Relaxed structures from a DFT study of interstitial Be at the Frank partial of interstitial type in Si (Fd-3m)

They can include metastable forms and reference structures, such as a clean host or a free molecule. Learned potentials proposed many of the starting structures, and made any amorphous part.

The defect in the dipole's cell (BeSi624, charge +1), relaxed in r2SCAN:
625
Lattice="20.0514 -20.3168 -0.0005 20.2121 20.3168 -0.0013 0 0 15.3992" pbc="T T T"
Si 25.359 -12.404 0.023
Si 18.643 -9.767 0.017
Si 14.146 -9.121 0
Si 20.888 -9.031 0.04
Si 14.15 -6.741 0.041
Si 28.05 3.295 0.029
Si 25.573 6.811 0.032
Si 18.805 9.017 0.038
Si 21.053 9.771 0.015
Si 14.337 12.388 0.023
Si 25.371 -10.063 0.061
Si 27.66 -9.543 0.106
Si 27.652 -7.163 0.123
Si 20.905 -6.687 0.08
Si 29.925 -6.606 0.134
Si 23.178 -6.024 0.103
Si 16.382 -5.885 0.067
Si 23.204 -3.663 0.141
Si 16.392 -3.509 0.119
Si 11.803 -2.808 0.12
Si 18.669 -2.736 0.13
Si 21.055 2.749 0.125
Si 23.334 3.535 0.111
Si 16.463 3.599 0.14
Si 23.344 5.918 0.061
Si 16.505 5.974 0.1
Si 9.781 6.548 0.134
Si 18.784 6.665 0.077
Si 12.049 7.123 0.121
Si 12.045 9.502 0.105
Si 14.328 10.043 0.06
Si 29.933 -4.22 0.182
Si 25.475 -2.988 0.171
Si 18.72 -0.365 0.193
Si 20.996 0.376 0.194
Si 14.175 2.889 0.168
Si 9.762 4.152 0.179
Si 25.43 -0.606 0.302
Si 14.181 0.47 0.28
Be 28.999 1.382 0.296
Si 11.918 -0.296 0.426
Si 27.713 -0.302 0.576
Si 8.293 -1.336 1.47
Si 31.236 1.39 1.482
Si 6.005 -1.133 1.594
Si 33.565 1.169 1.578
Si 35.81 -1.933 1.739
Si 33.692 -1.096 1.676
Si 5.947 1.128 1.656
Si 3.836 1.956 1.738
Si 37.793 1.981 1.732
Si 22.074 18.351 1.73
Si 19.925 19.16 1.748
Si 19.73 -19.146 1.751
Si 17.557 -15.994 1.833
Si 6.381 -4.757 1.839
Si 8.502 -3.63 1.839
Si 31.185 3.735 1.812
Si 33.323 4.813 1.834
Si 22.124 16.011 1.833
Si 24.116 -16.062 1.871
Si 19.753 -15.206 1.854
Si 26.443 -13.259 1.948
Si 13.093 -13.174 1.863
Si 19.751 -12.876 1.897
Si 15.276 -12.217 1.887
Si 21.986 -12.155 1.921
Si 15.28 -9.859 1.925
Si 10.817 -9.546 1.889
Si 17.508 -9.014 1.948
Si 10.859 -7.173 1.888
Si 33.324 -4.748 1.904
Si 35.613 -4.241 1.87
Si 6.364 4.733 1.902
Si 28.852 7.265 1.881
Si 22.202 9.033 1.943
Si 28.889 9.633 1.894
Si 24.426 9.902 1.92
Si 17.706 12.15 1.919
Si 24.43 12.257 1.883
Si 19.94 12.883 1.895
Si 13.255 13.241 1.95
Si 26.613 13.235 1.863
Si 19.93 15.215 1.853
Si 28.743 -10.458 2.035
Si 22.004 -9.822 1.963
Si 24.281 -9.207 1.99
Si 31.007 -7.53 2.048
Si 24.297 -6.849 2.027
Si 17.522 -6.653 1.99
Si 12.984 -6.019 1.971
Si 19.783 -5.886 2.01
Si 12.972 -3.587 2.036
Si 24.52 2.747 2.018
Si 19.899 3.527 2.046
Si 26.774 3.671 1.998
Si 19.928 5.891 2.004
Si 26.728 6.093 1.972
Si 13.117 6.194 2.049
Si 22.19 6.67 1.982
Si 15.397 6.818 2.022
Si 8.699 7.48 2.045
Si 15.416 9.181 1.987
Si 17.691 9.814 1.96
Si 10.964 10.413 2.035
Si 26.579 -6.247 2.056
Si 26.604 -3.849 2.093
Si 19.815 -3.522 2.053
Si 22.102 -2.8 2.069
Si 15.234 -2.734 2.051
Si 22.127 -0.417 2.128
Si 17.579 0.42 2.125
Si 17.609 2.796 2.067
Si 10.798 3.148 2.138
Si 13.079 3.79 2.084
Si 28.914 -3.338 2.208
Si 15.311 -0.341 2.178
Si 24.392 0.341 2.183
Si 10.879 0.714 2.426
Si 28.814 -0.991 2.554
Si 8.823 -0.069 3.333
Si 30.818 0.048 3.341
Si 5.025 -1.921 3.541
Si 34.594 1.949 3.524
Si 32.511 -1.597 3.598
Si 2.868 -1.156 3.644
Si 36.758 1.174 3.631
Si 7.149 1.595 3.575
Si 20.745 -18.343 3.678
Si 36.82 -1.14 3.662
Si 2.833 1.157 3.663
Si 18.909 18.355 3.676
Si 20.827 -16.002 3.774
Si 23.046 -15.268 3.799
Si 16.469 -15.225 3.765
Si 23.076 -12.955 3.843
Si 16.434 -12.902 3.808
Si 18.646 -12.099 3.827
Si 11.961 -10.214 3.814
Si 9.71 -6.524 3.803
Si 5.177 -4.209 3.754
Si 9.728 -4.137 3.789
Si 32.244 -3.894 3.827
Si 7.446 3.878 3.823
Si 29.97 4.19 3.778
Si 34.51 4.242 3.751
Si 29.996 6.585 3.792
Si 32.131 7.739 3.792
Si 27.741 10.279 3.818
Si 21.052 12.112 3.823
Si 27.785 12.639 3.796
Si 23.262 12.927 3.805
Si 16.615 12.955 3.84
Si 23.22 15.248 3.764
Si 16.636 15.271 3.795
Si 18.852 16.012 3.772
Si 25.358 -12.407 3.875
Si 25.371 -10.066 3.913
Si 18.651 -9.759 3.869
Si 14.122 -9.155 3.853
Si 20.899 -9.016 3.891
Si 14.138 -6.764 3.892
Si 20.922 -6.665 3.931
Si 16.372 -5.897 3.918
Si 27.916 2.816 3.924
Si 23.35 3.525 3.944
Si 23.347 5.912 3.907
Si 16.506 5.974 3.95
Si 18.785 6.665 3.926
Si 25.57 6.82 3.888
Si 18.805 9.016 3.887
Si 25.582 9.208 3.853
Si 21.052 9.77 3.864
Si 14.329 10.042 3.911
Si 14.338 12.387 3.876
Si 27.659 -9.547 3.959
Si 27.656 -7.169 3.979
Si 29.938 -6.645 4.013
Si 23.201 -5.984 3.953
Si 23.242 -3.608 3.993
Si 16.386 -3.518 3.97
Si 25.53 -2.909 4.021
Si 11.803 -2.808 3.971
Si 18.664 -2.741 3.981
Si 18.715 -0.368 4.044
Si 20.991 0.373 4.044
Si 21.062 2.747 3.968
Si 14.176 2.888 4.018
Si 16.463 3.598 3.989
Si 9.762 4.152 4.029
Si 9.781 6.548 3.985
Si 12.05 7.123 3.972
Si 12.045 9.503 3.958
Si 29.954 -4.276 4.084
Si 25.52 -0.485 4.13
Si 14.181 0.469 4.13
Si 11.918 -0.296 4.277
Si 27.79 0.253 4.282
Si 8.291 -1.335 5.321
Si 31.36 1.346 5.325
Si 6.003 -1.132 5.444
Si 33.65 1.15 5.445
Si 33.723 -1.114 5.515
Si 5.946 1.129 5.505
Si 19.718 -19.145 5.593
Si 35.831 -1.95 5.591
Si 3.834 1.955 5.588
Si 37.778 1.981 5.57
Si 22.071 18.355 5.578
Si 19.92 19.161 5.597
Si 24.117 -16.063 5.721
Si 17.558 -15.994 5.683
Si 19.754 -15.205 5.703
Si 13.083 -13.198 5.713
Si 19.755 -12.874 5.747
Si 15.267 -12.226 5.735
Si 10.812 -9.562 5.737
Si 10.858 -7.183 5.736
Si 6.379 -4.754 5.69
Si 35.624 -4.253 5.722
Si 8.5 -3.628 5.689
Si 31.188 3.653 5.677
Si 33.305 4.791 5.683
Si 28.843 7.226 5.728
Si 28.89 9.607 5.735
Si 24.428 12.259 5.736
Si 19.939 12.883 5.744
Si 26.609 13.239 5.715
Si 19.929 15.215 5.701
Si 22.121 16.015 5.68
Si 26.444 -13.261 5.798
Si 21.99 -12.149 5.771
Si 15.277 -9.869 5.774
Si 22.011 -9.814 5.813
Si 24.288 -9.193 5.839
Si 17.505 -9.017 5.796
Si 17.522 -6.656 5.839
Si 12.981 -6.026 5.82
Si 33.331 -4.743 5.753
Si 6.364 4.732 5.752
Si 26.729 6.048 5.802
Si 22.191 6.665 5.829
Si 22.201 9.03 5.791
Si 15.417 9.18 5.838
Si 17.691 9.814 5.809
Si 24.422 9.904 5.772
Si 17.706 12.15 5.768
Si 13.257 13.244 5.802
Si 28.745 -10.46 5.887
Si 31.014 -7.545 5.918
Si 24.309 -6.831 5.874
Si 26.591 -6.22 5.901
Si 19.784 -5.885 5.859
Si 26.624 -3.812 5.938
Si 12.97 -3.591 5.886
Si 19.817 -3.521 5.901
Si 22.105 -2.794 5.92
Si 15.232 -2.737 5.901
Si 24.486 2.743 5.887
Si 17.611 2.795 5.915
Si 19.903 3.525 5.892
Si 26.747 3.597 5.853
Si 13.08 3.789 5.934
Si 19.928 5.889 5.853
Si 13.118 6.192 5.899
Si 15.398 6.817 5.872
Si 8.699 7.479 5.895
Si 10.968 10.402 5.896
Si 28.904 -3.185 5.997
Si 22.132 -0.416 5.975
Si 15.31 -0.342 6.028
Si 24.399 0.345 6.026
Si 17.577 0.419 5.975
Si 10.798 3.148 5.988
Si 28.811 -0.74 6.293
Si 10.879 0.714 6.277
Si 8.822 -0.067 7.183
Si 30.852 0.076 7.196
Si 5.021 -1.916 7.391
Si 32.525 -1.588 7.437
Si 7.146 1.594 7.425
Si 34.633 1.941 7.393
Si 20.737 -18.342 7.524
Si 2.862 -1.155 7.495
Si 36.827 -1.143 7.515
Si 2.826 1.157 7.511
Si 36.787 1.171 7.495
Si 18.914 18.352 7.53
Si 20.83 -16.001 7.623
Si 23.048 -15.266 7.648
Si 16.465 -15.226 7.612
Si 9.708 -6.53 7.649
Si 5.173 -4.203 7.602
Si 9.727 -4.141 7.636
Si 29.967 4.175 7.625
Si 34.508 4.234 7.597
Si 29.991 6.57 7.642
Si 32.125 7.731 7.639
Si 27.785 12.628 7.64
Si 16.643 15.265 7.648
Si 23.216 15.255 7.611
Si 18.857 16.01 7.623
Si 23.08 -12.953 7.692
Si 16.433 -12.903 7.655
Si 25.361 -12.401 7.723
Si 18.646 -12.099 7.674
Si 11.959 -10.221 7.662
Si 18.652 -9.758 7.717
Si 14.12 -9.159 7.7
Si 20.9 -9.013 7.739
Si 14.138 -6.767 7.741
Si 32.247 -3.879 7.672
Si 7.446 3.877 7.673
Si 25.574 6.788 7.728
Si 18.804 9.016 7.737
Si 25.585 9.187 7.693
Si 21.05 9.769 7.712
Si 27.742 10.263 7.659
Si 21.05 12.112 7.672
Si 14.341 12.388 7.725
Si 23.256 12.936 7.651
Si 16.619 12.95 7.693
Si 25.376 -10.057 7.761
Si 27.663 -9.535 7.805
Si 27.658 -7.152 7.823
Si 20.925 -6.662 7.78
Si 29.925 -6.579 7.839
Si 23.205 -5.978 7.802
Si 16.373 -5.898 7.767
Si 23.247 -3.601 7.842
Si 16.387 -3.519 7.818
Si 11.802 -2.81 7.82
Si 18.665 -2.741 7.829
Si 21.052 2.747 7.824
Si 27.902 2.826 7.803
Si 23.331 3.527 7.809
Si 16.466 3.598 7.839
Si 23.341 5.91 7.759
Si 16.506 5.973 7.8
Si 9.782 6.546 7.834
Si 18.785 6.664 7.776
Si 12.052 7.115 7.824
Si 12.05 9.49 7.81
Si 14.33 10.042 7.761
Si 29.937 -4.177 7.89
Si 25.534 -2.896 7.871
Si 18.718 -0.369 7.892
Si 20.994 0.374 7.892
Si 14.177 2.887 7.868
Si 9.762 4.151 7.879
Si 25.522 -0.471 7.982
Si 14.181 0.469 7.98
Si 11.917 -0.297 8.127
Si 27.78 0.297 8.14
Si 8.291 -1.334 9.168
Si 31.37 1.361 9.179
Si 6.003 -1.132 9.293
Si 33.657 1.152 9.3
Si 35.827 -1.949 9.442
Si 33.718 -1.112 9.369
Si 5.942 1.129 9.356
Si 3.828 1.955 9.437
Si 37.795 1.981 9.431
Si 22.071 18.353 9.433
Si 19.73 -19.146 9.45
Si 17.562 -15.994 9.529
Si 6.379 -4.753 9.534
Si 8.5 -3.627 9.536
Si 31.19 3.665 9.528
Si 33.309 4.795 9.53
Si 22.124 16.013 9.534
Si 19.921 19.159 9.452
Si 24.116 -16.063 9.57
Si 19.757 -15.203 9.551
Si 26.444 -13.259 9.646
Si 13.086 -13.195 9.559
Si 19.757 -12.872 9.594
Si 15.269 -12.224 9.582
Si 21.992 -12.148 9.618
Si 15.278 -9.867 9.622
Si 10.812 -9.561 9.584
Si 17.506 -9.016 9.644
Si 10.858 -7.182 9.583
Si 33.33 -4.74 9.598
Si 35.624 -4.252 9.568
Si 6.363 4.733 9.601
Si 28.844 7.228 9.576
Si 22.199 9.032 9.64
Si 28.89 9.609 9.581
Si 24.419 9.91 9.605
Si 17.708 12.149 9.621
Si 24.426 12.264 9.574
Si 19.94 12.882 9.595
Si 13.256 13.247 9.647
Si 26.608 13.241 9.555
Si 19.931 15.214 9.553
Si 28.744 -10.457 9.732
Si 22.013 -9.813 9.661
Si 24.289 -9.191 9.687
Si 31.008 -7.529 9.736
Si 24.31 -6.828 9.723
Si 17.523 -6.655 9.687
Si 26.592 -6.215 9.75
Si 12.981 -6.025 9.668
Si 19.785 -5.884 9.707
Si 12.971 -3.591 9.734
Si 15.232 -2.736 9.749
Si 24.483 2.746 9.746
Si 19.902 3.525 9.749
Si 26.741 3.61 9.722
Si 19.927 5.89 9.704
Si 26.727 6.058 9.661
Si 22.188 6.667 9.681
Si 15.398 6.817 9.722
Si 8.699 7.481 9.743
Si 15.418 9.18 9.688
Si 17.692 9.812 9.661
Si 10.965 10.413 9.729
Si 26.625 -3.806 9.786
Si 19.818 -3.52 9.75
Si 28.904 -3.166 9.848
Si 22.106 -2.793 9.77
Si 22.131 -0.415 9.826
Si 17.58 0.419 9.825
Si 17.611 2.794 9.768
Si 10.798 3.148 9.837
Si 13.081 3.787 9.785
Si 13.119 6.19 9.751
Si 15.312 -0.342 9.877
Si 24.396 0.347 9.88
Si 10.878 0.713 10.126
Si 28.801 -0.718 10.156
Si 8.821 -0.069 11.032
Si 30.845 0.099 11.05
Si 5.024 -1.92 11.241
Si 34.634 1.949 11.245
Si 32.505 -1.583 11.286
Si 2.867 -1.156 11.347
Si 36.786 1.172 11.348
Si 7.147 1.595 11.273
Si 20.74 -18.343 11.382
Si 36.817 -1.143 11.369
Si 2.829 1.157 11.366
Si 34.519 4.244 11.442
Si 18.907 18.353 11.384
Si 20.827 -16.002 11.473
Si 23.047 -15.267 11.497
Si 16.474 -15.221 11.458
Si 23.077 -12.954 11.541
Si 16.439 -12.899 11.5
Si 18.65 -12.097 11.521
Si 11.961 -10.213 11.51
Si 14.123 -9.154 11.548
Si 7.572 -7.674 11.485
Si 9.709 -6.521 11.495
Si 5.177 -4.209 11.453
Si 9.727 -4.135 11.483
Si 32.246 -3.882 11.518
Si 7.446 3.878 11.522
Si 29.973 4.191 11.475
Si 29.996 6.586 11.493
Si 32.131 7.741 11.485
Si 25.576 9.221 11.529
Si 27.739 10.284 11.497
Si 21.052 12.112 11.523
Si 23.263 12.927 11.502
Si 16.616 12.952 11.543
Si 23.221 15.248 11.463
Si 16.639 15.268 11.498
Si 18.854 16.009 11.474
Si 25.359 -12.404 11.571
Si 25.373 -10.062 11.608
Si 18.653 -9.757 11.565
Si 20.901 -9.013 11.588
Si 14.139 -6.764 11.589
Si 20.924 -6.663 11.629
Si 16.373 -5.896 11.615
Si 23.342 5.917 11.611
Si 18.785 6.665 11.627
Si 25.558 6.84 11.559
Si 18.805 9.017 11.588
Si 21.052 9.77 11.563
Si 14.328 10.044 11.61
Si 14.338 12.389 11.573
Si 27.66 -9.541 11.653
Si 27.654 -7.161 11.668
Si 29.929 -6.611 11.669
Si 23.203 -5.982 11.651
Si 29.944 -4.229 11.705
Si 23.245 -3.606 11.692
Si 16.387 -3.517 11.667
Si 25.531 -2.904 11.721
Si 11.803 -2.807 11.668
Si 18.665 -2.74 11.678
Si 18.721 -0.368 11.744
Si 20.999 0.374 11.747
Si 21.059 2.748 11.68
Si 27.904 2.841 11.667
Si 14.176 2.887 11.718
Si 23.343 3.53 11.672
Si 16.464 3.598 11.689
Si 9.762 4.152 11.728
Si 16.506 5.974 11.65
Si 9.781 6.548 11.683
Si 12.05 7.124 11.67
Si 12.045 9.504 11.654
Si 25.513 -0.48 11.835
Si 14.181 0.469 11.829
Si 11.918 -0.296 11.975
Si 27.762 0.284 12.02
Si 8.293 -1.336 13.019
Si 31.359 1.398 13.034
Si 6.005 -1.133 13.143
Si 33.646 1.163 13.148
Si 33.696 -1.102 13.218
Si 5.947 1.128 13.206
Si 19.721 -19.146 13.305
Si 35.809 -1.943 13.296
Si 3.835 1.956 13.288
Si 37.783 1.981 13.288
Si 22.073 18.352 13.281
Si 19.923 19.16 13.301
Si 24.116 -16.062 13.42
Si 17.558 -15.993 13.381
Si 19.754 -15.205 13.402
Si 13.1 -13.174 13.404
Si 19.752 -12.875 13.445
Si 15.281 -12.215 13.428
Si 10.815 -9.543 13.431
Si 10.858 -7.17 13.43
Si 6.382 -4.757 13.387
Si 33.326 -4.743 13.446
Si 35.618 -4.249 13.419
Si 8.502 -3.629 13.387
Si 31.204 3.72 13.385
Si 33.327 4.814 13.372
Si 28.849 7.275 13.416
Si 28.886 9.641 13.421
Si 24.431 12.258 13.432
Si 19.94 12.882 13.445
Si 26.613 13.235 13.41
Si 19.93 15.214 13.403
Si 22.124 16.011 13.383
Si 26.443 -13.259 13.496
Si 21.988 -12.152 13.468
Si 15.282 -9.858 13.47
Si 22.007 -9.819 13.511
Si 24.285 -9.202 13.535
Si 17.509 -9.013 13.493
Si 17.523 -6.652 13.536
Si 12.984 -6.018 13.517
Si 26.743 3.728 13.528
Si 6.364 4.733 13.451
Si 26.713 6.128 13.477
Si 22.189 6.671 13.532
Si 22.202 9.034 13.491
Si 15.417 9.181 13.537
Si 17.691 9.814 13.511
Si 24.426 9.902 13.466
Si 17.706 12.151 13.471
Si 13.253 13.245 13.497
Si 28.743 -10.457 13.582
Si 31.005 -7.525 13.59
Si 24.301 -6.841 13.571
Si 26.585 -6.234 13.597
Si 19.784 -5.885 13.557
Si 26.618 -3.832 13.633
Si 12.972 -3.586 13.583
Si 19.816 -3.52 13.598
Si 28.923 -3.26 13.65
Si 22.103 -2.799 13.62
Si 15.234 -2.734 13.6
Si 17.609 2.795 13.617
Si 24.514 2.757 13.609
Si 19.899 3.527 13.597
Si 13.079 3.79 13.633
Si 19.928 5.891 13.555
Si 13.117 6.194 13.598
Si 15.397 6.818 13.572
Si 8.699 7.481 13.593
Si 10.963 10.416 13.582
Si 22.14 -0.415 13.681
Si 15.312 -0.341 13.727
Si 24.412 0.342 13.741
Si 17.579 0.42 13.675
Si 10.798 3.148 13.687
Si 28.773 -0.872 13.991
Si 10.879 0.714 13.975
Si 30.817 0.036 14.824
Si 8.823 -0.069 14.882
Si 5.026 -1.921 15.091
Si 7.15 1.594 15.124
Si 34.61 1.952 15.1
Si 20.745 -18.342 15.229
Si 32.513 -1.605 15.15
Si 2.869 -1.157 15.195
Si 36.819 -1.14 15.214
Si 2.833 1.156 15.213
Si 36.768 1.174 15.207
Si 18.908 18.354 15.23
Si 20.827 -16.001 15.323
Si 23.047 -15.267 15.348
Si 16.468 -15.224 15.312
Si 9.711 -6.526 15.349
Si 5.177 -4.209 15.303
Si 9.729 -4.138 15.336
Si 34.51 4.247 15.295
Si 30.067 4.47 15.309
Si 30.074 6.779 15.337
Si 32.195 7.836 15.334
Si 27.787 12.634 15.341
Si 23.221 15.248 15.313
Si 16.635 15.273 15.349
Si 18.852 16.011 15.323
Si 23.076 -12.954 15.392
Si 16.43 -12.903 15.354
Si 18.642 -12.105 15.374
Si 11.991 -10.147 15.361
Si 32.24 -3.901 15.374
Si 7.446 3.878 15.372
Si 25.585 9.201 15.396
Si 27.745 10.272 15.36
Si 21.052 12.112 15.373
Si 23.262 12.928 15.353
Si 16.615 12.956 15.393
